crystal  space group  case  functional  result
Ti₈CO₄  P-4m2  -  GFN1-xTB (tight binding)  electronic density of states near the Fermi level (within about 0.4 eV) 2.155 states/eV per atom
NiAl  I41/amd  Pt substituting for Ni, 1 in 18  vdW-DF2  electronic density of states near the Fermi level (within about 0.4 eV) 0.274 states/eV per atom
Pd₅Se₄  P2₁/c  -  HISS  electronic density of states near the Fermi level (within about 0.4 eV) 0.313 states/eV per atom
CoPt₄Ni₄  I4/mmm  -  HSE  electronic density of states near the Fermi level (within about 0.4 eV) 0.420 states/eV per atom; spin polarization P close to the Fermi level -28.19 %; maximum local spin moment 2.353 μB
L12 Ni₃Sn  Pm-3m  -  SCAN+rVV10  electronic density of states near the Fermi level (within about 0.4 eV) 0.774 states/eV per atom
Hf₂Zr₂C₃  P-1  -  HSE  electronic density of states near the Fermi level (within about 0.4 eV) 0.267 states/eV per atom
Y₅Pd₂Ag  Fmmm  point defect V_Pd×, calculated in a cell of 32 atoms  GGA-PBEsol  electronic density of states near the Fermi level (within about 0.4 eV) 1.158 states/eV per atom
TaTi₂SiC₄  P3m1  point defect N_C (next to 3 Si and 1 Ta), 1/16 substitution  rev-vdW-DF2  electronic density of states near the Fermi level (within about 0.4 eV) 0.250 states/eV per atom